First-principles data

According to PBEsol, interstitial C at the Σ9 (221)[1-10] symmetric tilt grain boundary in fluorite CoSi2 (0.79 at/nm² of solute) (remark: not checked against measurements) has a segregation energy from the same sort of site in bulk CoSi2 (negative if bound) (most stable site) of -0.33 eV.